Calculated properties

Task: estimate the rev-vdW-DF2 result for the band of the antisymmetric Si-Cl stretch of Cl bonded to Si (mixed with the skeletal bend at Si bonded to C, two Cl and O; one mode per cell) at the reacting site after the step O-H* + Si(nPr)Cl3 → O-Si(nPr)Cl2* + HCl on a-SiO₂ (4.1 OH/nm²) (1.5 nm² cell) (remark: not checked against measurements; one small patch, and a learned potential made the glass; the product may have lower forms).
Answer: infrared intensity (per cell, field normal to the surface) 51 km/mol

Q: What does rev-vdW-DF2 give for the band of the Ge-H stretch of GeH2 bonded to two Si (the higher in wavenumber of 2 such; one mode per cell) at the reacting site before the step Cl* + H* → HCl(g) (with both atoms from the first of two neighbouring top atoms that aren't dimerised (SiH-Cl and GeH-H); each site atom also has an outer H) on Si(001)-(2×1):H surface (termination intact outside the sites involved) (2.4 nm² cell) (remark: not checked against measurements)?
A: The infrared intensity (per cell, field normal to the surface) is 4.9 km/mol.